Calculations on Hf2Si (I4/mcm) (stoichiometric crystal) with RPBE + transition-state theory with r2SCAN vibrations (remark: the same calculation in r2SCAN missed its lab check on diffusion in compounds; a lower path may exist) yield a Arrhenius activation energy at 300 °C of the net-transport (not tracer) diffusivity of Hf (in the basal plane) of 5.35 eV, a log10 of the net-transport (not tracer) diffusivity of Hf in cm²/s at 100 °C (in the basal plane) of -72.5, a log10 of the net-transport (not tracer) diffusivity of Hf in cm²/s at 300 °C (in the basal plane) of -47.3 and a log10 of the net-transport (not tracer) diffusivity of Hf in cm²/s at 400 °C (in the basal plane) of -40.3. With rev-vdW-DF2//r2SCAN+rVV10, we obtain for the reaction Ga* + 3 F* + 3 Hhfac(g) → Ga vacancy + Ga(hfac)3(g) + 3 HF(g) at a top Ga atom (originally bonded to 3 F and 2 O) on F-terminated β-Ga2O3(010) (11.6 F/nm²) (lateral cell area of 1.37 nm²) (remark: r2SCAN+rVV10 missed its lab check on which materials etch; the surface is metastable, as it has a lower form) an overall reaction energy per atom removed of 2.79 eV. Calculations on slip by 1/2[1-10] on (111) in GaSb (F-43m) (in the shuffle set, with 10×10²⁰ free holes per cm³) with LDA on r2SCAN geometries (remark: not checked against measurements) yield a unstable stacking fault energy (also relaxed sideways) of 829 mJ/m². Calculations on an O vacancy near the Al2O3/As-terminated In0.5Ga0.5As(001) interface (5.2 Å into the amorphous Al2O3 from interface 1, the upper As-terminated (001) face of In0.5Ga0.5As against Al2O3, at a site bonded to 3 Al) with DFT-HSE06 (remark: one site in one model) yield a net spin moment (charge state 0) of 0.00 μB and a shortest distance across the vacancy, Al-Al (charge state 0) of 2.77 Å. Calculations on the reaction N-H* + BCl3 → N-BCl2* + HCl (first ligand exchange) on Si(100)-2×1 saturated with coadsorbed NH2 and H (one pair per dimer, all NH2 on one side of the row) (periodic cell with a 1.18 nm² cross section) with transition-state theory on rev-vdW-DF2//r2SCAN+rVV10 (remark: r2SCAN+rVV10 missed its lab check on barriers; the products lie above the transition state) yield a log10 of the rate constant of crossing the barrier in s⁻¹ (from the adsorbed state, 100 °C) of 9.7, a log10 of the rate constant of crossing the barrier in s⁻¹ (from the adsorbed state, 200 °C) of 10.3, a log10 of the rate constant of crossing the barrier in s⁻¹ (from the adsorbed state, 300 °C) of 10.7 and a log10 of the rate constant of crossing the barrier in s⁻¹ (from the adsorbed state, 400 °C) of 10.9. With RPBE+D4, we obtain for Cl substituting for Sc at the coincidence interface of Al3Sc(111) with two sheets of graphene (one solute atom per 0.87 nm², matched at 3:16 surface cells, rotated by 30°, graphene strained by 1.8% and 1.8%) (remark: not checked against measurements; an idealized interface, with no sites tried inside the graphene; the solute relaxes over 1 Å off that site) a segregation energy from a substitutional site in bulk Al3Sc (negative if bound) (most stable site) of -2.09 eV. Calculations on SiF* + H* → HF* + Si* on W(110) with optB88-vdW//rev-vdW-DF2 (remark: the same calculation in rev-vdW-DF2 missed its lab check; a lower path, on which other bonds change too, may exist) yield an activation barrier from the separately adsorbed reactants of 2.63 eV. With HSE06 ΔSCF on r2SCAN+rVV10 geometries, we obtain for a C atom (bonded to 3 F and C) of gaseous trifluoroacetic acid (CF3COOH) (single molecule in vacuum) a core-level C 1s binding energy (from the vacuum level, calibrated to one measured line) of 299.38 eV and a core-level C 1s binding-energy shift (relative to C bonded to 4 H in gaseous CH4) of 8.54 eV. With LAK on r2SCAN geometries, we obtain for an O atom (neighbours Ga at 1.86 Å (which has 4 O), Ga at 1.92 Å (5 O), In at 2.09 Å (4 O); 2.96 Å from the defect) at an O vacancy holding one H (charge +1; as H on metal; the missing O was bonded to 2 In and 2 Zn; nearest metals Zn at 1.7 Å, In at 2.3 Å, Zn at 2.4 Å, In at 2.8 Å and Zn at 4.3 Å) in amorphous InGaZnO4 of low density (5.24 g/cm³) (remark: such values missed their lab check; a learned potential made the glass; includes a lasting rearrangement of the glass) a quadrupole coupling C_Q of ¹⁷O of 4.36 MHz and a field-gradient asymmetry η of 0.58. Calculations on Nb2SnC MAX phase (P6_3/mmc, hexagonal) with RPBE (remark: not checked against measurements) yield a Fermi surface area summed over both spins of 26.9 Å⁻², a mean Fermi velocity of 6.73 ×10⁵ m/s and a density of states at the Fermi level of 0.447 states/(eV atom). With HSE06-D3(BJ)//r2SCAN+rVV10, we obtain for the ligand transfer F* + B(CH3)3 → CH3* + BF(CH3)2, which hands CH3 to a top Zn atom (originally bonded to 4 F and 1 O) on fluorinated (10-10) facet of wurtzite-phase ZnO carrying 11.9 F per square nanometre (lateral cell area of 1.34 nm²) (remark: not checked against measurements; the surface is metastable, as it has a lower form) an adsorption energy before reaction (negative if bound) of -0.41 eV, a reaction energy (from the separated reactants to the separated products) of -0.05 eV, a reaction energy (from the separated reactants to the adsorbed products, before desorption) of -0.53 eV, a desorption energy of the gaseous product of 0.48 eV and a reaction energy (from the separated reactants to the separated products, in the surface's lowest form found) of -0.11 eV. With HSE06 on r2SCAN geometries, we obtain for a Zn atom (bonded to 5 O; 3.49 Å from the defect) at an O vacancy (charge +2; the missing O was bonded to 2 Ga and 1 Zn; nearest metals Ga at 2.3 Å, Zn at 2.7 Å, Ga at 3.2 Å, Ga at 3.4 Å and Zn at 3.5 Å) in amorphous In-Ga-Zn oxide (In:Ga:Zn = 1:3:2) (remark: such values missed their lab check; a learned potential made the glass) a quadrupole coupling C_Q of ⁶⁷Zn of 9.3 MHz. Calculations on the band of the O-H stretch of OH bonded to Si (2 modes per cell) at the reacting site before the step O-H* + SiMe2(NMe2)2 → O-SiMe(NMe2)2* + CH4 on α-cristobalite SiO2(101) with 4.9 single silanols per nm² (1.6 nm² cell) with rev-vdW-DF2 (remark: not checked against measurements) yield an infrared intensity (per cell, field normal to the surface) of 5.4 km/mol. Calculations on a wurtzite-phase Al0.67Sc0.33N (0001) layer between two grounded N-terminated TaN (111) contacts (abrupt-interface single-domain slab with 8 cation planes, minority cations forming ordered zigzag chains, film lattice imposed in plane on NaCl-structure TaN, polarization directed toward higher plane numbers) with r2SCAN+rVV10 (remark: not checked against measurements; the electrode is strained by up to 5.4%; an electrode reconstructed) yield a density of states at the Fermi level in cation plane 1 of 0.0078 per eV per cation, a density of states at the Fermi level in cation plane 2 of 0.00062 per eV per cation, a density of states at the Fermi level in cation plane 3 of 5.9e-05 per eV per cation, a density of states at the Fermi level in cation plane 4 of 8.9e-06 per eV per cation, a density of states at the Fermi level in cation plane 5 of 3.4e-05 per eV per cation and a density of states at the Fermi level in cation plane 6 of 0.00019 per eV per cation. Calculations on an O vacancy near the interface of SiO2 on Si3N4 (0.2 Å into the amorphous Si3N4 from interface 1, site bonded to 2 Si, EF at the VBM of amorphous Si3N4, vs. O2 molecules) with HISS (remark: one site in one model; the defect moves or rebonds away from this site; not converged with the cell's size; not checked against measurements) yield a formation energy (charge +2) of 5.18 eV. Calculations on gaseous WF5(NEt2) with PBE0-D3(BJ) yield a dipole moment of 5.80 D, a HOMO energy of -8.12 eV, a calculated HOMO-LUMO gap of 4.46 eV, a zero-point energy of 398.0 kJ/mol, a standard entropy at 298 K of 497 J/(mol K) and a harmonic wavenumber of the strongest infrared band of 677 cm-1. Calculations on randomly placed interstitial H atoms in CoSi (P213) (12.0 per 100 lattice sites) with DFT-PBEsol yield a typical distance from H to the nearest H of 2.88 Å, a typical distance from H to the nearest Co of 1.65 Å, a typical distance from H to the nearest Si of 2.07 Å, a typical distance from Co to the nearest Co of 2.71 Å, a typical distance from Co to the nearest Si of 2.31 Å and a typical distance from Si to the nearest Si of 2.66 Å. Calculations on the reaction AlH2Cl* → AlH2* + Cl* on Al-terminated Al3Ta(110) with rev-vdW-DF2 yield a Al-Cl distance in the transition state (breaking bond) of 3.29 Å, a magnitude of the transition state's imaginary frequency (rigid slab) of 55 cm-1, a net Bader charge on the adsorbate in the transition state of -1.14 e and a zero-point correction to the forward barrier of -0.05 eV. Calculations on gaseous Hf(OC6H5)(N(CH3)2)2Cp with ωB97X-D3(BJ) yield a dipole moment of 1.77 D. With RPBE, we obtain for the L12 Al3Sc(111) / 4 atomic planes of hcp Ru(0001) / L12 Al3Sc(111) junction (bottom/middle/top, surface cell ratio 3:13:3, ε_max = 1.8%, in-plane rotation of close-packed rows between adjacent crystals 16° (lower interface), 16° (upper interface), leads co-oriented) (remark: the same calculation in r2SCAN missed its lab check; an idealized interface) a work of adhesion (between the Ru and the upper Al3Sc) of 3.28 J/m². With DFT-r2SCAN, we obtain for CaPdIn4 (Cmcm) (axes a < c < b) a lattice constant a of 4.490 Å, a lattice constant b of 16.718 Å and a lattice constant c of 7.557 Å. Calculations on a threefold-coordinated Si atom with one dangling bond and three O neighbours, near the interface between SiO2 and Si0.75Ge0.25(001) strained to the Si lattice (3.6 Å into the amorphous SiO2 from interface 2, total charge 0, reaction: Si• + HF → Si-F + H) with DFT-r2SCAN (remark: one path at one site in one model; the released atom ends up bonded, not free; only H's modes are counted; not checked against measurements) yield a zero-point correction to the forward barrier (with hydrogen) of -0.182 eV, a zero-point correction to the forward barrier (with deuterium) of -0.129 eV, a zero-point correction to the reverse barrier (with hydrogen) of -0.120 eV, a zero-point correction to the reverse barrier (with deuterium) of -0.085 eV, a zero-point correction to the reaction energy (with hydrogen) of -0.062 eV and a zero-point correction to the reaction energy (with deuterium) of -0.044 eV. With DFT-HSE06, we obtain for O2 as a molecular interstitial in an amorphous In2O3 matrix (remark: a learned potential made the glass; not checked against measurements, and a related check on crystals missed) a standard deviation over sites beside voids of the transition level (0/-2) of 0.28 eV, a standard deviation over sites beside voids of the transition level (0/-1) of 0.48 eV and a standard deviation over sites beside voids of the transition level (-1/-2) of 0.23 eV. Calculations on Al2CuMg (Cmcm, orthorhombic) with DFT-r2SCAN (remark: not checked against measurements) yield a ballistic conductance per area (across the (111) plane) of 0.653 ×10¹⁵ S/m² and a ballistic conductance per area (mean over all planes) of 0.618 ×10¹⁵ S/m². With B3LYP-D4/C-PCM, we obtain for the first transition state in the aqueous cleavage of the Ge-Ge bond of GeH(GeH3)(SiH3)-GeH3 (a cluster model of SiGe) by OH⁻ (3 further explicit waters, etchant at 1 mol/L, direct path with no adduct; at this point: Ge-O forms, Ge-Ge breaks and H transfer) a Ge-Ge distance (bond to the leaving group) of 2.691 Å, a magnitude of the imaginary frequency of 44 cm-1, a Ge-O distance (forming bond) of 2.134 Å and an angle between the forming bond and the bond to the leaving group of 176 degrees. With harmonic transition-state theory on optB88-vdW//rev-vdW-DF2, we obtain for AlH(CH3)Cl* → Al(CH3)Cl* + H* on Al/Co-terminated CoAl(110) (remark: the same calculation in rev-vdW-DF2 missed its lab check on barriers) a log10 of the backward rate constant in s⁻¹ (300 °C, per site at unit coverages) of 11.6 and a log10 of the reaction probability per collision from the gas (300 °C) of 0.0. Calculations on Cl at a substitutional site (ClC) in cubic diamond (C) with DFT-HSE06 yield a distance from the Cl atom to its nearest neighbour, C (charge -1) of 1.71 Å, a displacement of the Cl atom from the lattice site (charge -1) of 0.42 Å, a distance from the Cl atom to its nearest neighbour, C (charge -2) of 1.71 Å and a displacement of the Cl atom from the lattice site (charge -2) of 0.47 Å. Calculations on the gas-phase dissociation Ge(vinyl)2 → Ge(vinyl) + C2H3 with CCSD(T)//ωB97X-D3(BJ) (remark: not checked against measurements) yield a bond dissociation energy at 0 K of 3.25 eV. Calculations on polar Pca2₁ ZrO2 containing Pb on 6.25% of cation sites together with compensating O-site vacancies on 3.12% of O sites (zero stress, single Zr30Pb2O62 SQS, homogeneous polarization switching via Pbcm, O ions crossing the cation planes) with HSE06 on r2SCAN+rVV10 geometries (remark: not checked against measurements) yield a switching barrier of 144.9 meV per formula unit. With CCSD(T)//ωB97X-D3(BJ), we obtain for the gas-phase dissociative ionization e⁻ + Se(vinyl)Cl → SeCl + C2H3⁺ + 2 e⁻ (remark: not checked against measurements) a thermochemical threshold energy at 0 K of 11.66 eV. With rev-vdW-DF2, we obtain for the reaction Mo(EtCp)2* + O* → Mo(cyclo[C(CH2CH2)CHCHCHCH])(EtCp)* + OH* on Mo(110) (remark: this method missed its lab check) an activation barrier from the separately adsorbed reactants of 1.53 eV. Calculations on an individual iridium atom adsorbed on the (0001) surface of cobalt under an equibiaxial compressive strain of 1.5% with transition-state theory on r2SCAN+rVV10 with RPBE's prefactor (remark: not checked against measurements; only a scale, as the barrier is under 3 kT) yield a rate per path of hopping in the easiest direction (25 °C) of 4.3e+11 s⁻¹, a rate per path of hopping in the easiest direction (100 °C) of 5.8e+11 s⁻¹, a rate per path of hopping in the easiest direction (250 °C) of 8e+11 s⁻¹ and a rate per path of hopping in the easiest direction (400 °C) of 9.7e+11 s⁻¹.